Simulation summary

Crystal & System & Theory & Remark & Result \\
\hline
amorphous HfO2 with 6.7 OH per nm² & reaction C7H18NO3Si* + H* → C7H19NO3Si at a full inhibitor layer of (3-aminopropyl)triethoxysilane (bound by APTES + H* → SiC7H18NO2* + C2H6O; 1.7 per nm²), 1.19 nm² cell & r2SCAN+rVV10 & this method missed its lab check on layers' densities and losses; one patch of a glass that a learned potential made; the reference surface relaxed to a lower form & barrier height 1.31 eV; ΔE$_{r}$ (products adsorbed on the surface) 1.18 eV; reaction energy after desorption of the gaseous product 4.07 eV; desorption energy of the gaseous by-product 2.90 eV \\
pristine (100) surface of TiN & reaction C2H5S* + H2 → C2H6S + H* at a full inhibitor layer of diethyl sulfide (bound by Et2S → C2H5S* + C2H5*; 2.2 per nm²), supercell area of 1.78 nm² & optB88-vdW//r2SCAN+rVV10 & r2SCAN+rVV10 missed its lab check on layers' densities and losses & activation barrier from the adsorbed state 0.60 eV; apparent barrier (transition state vs. separated reactants) 0.51 eV; ΔE$_{rxn}$ (separated reactants → adsorbed products) 0.48 eV; net reaction energy with reactants and products at infinite separation 1.73 eV; desorption energy of the gaseous by-product 1.26 eV \\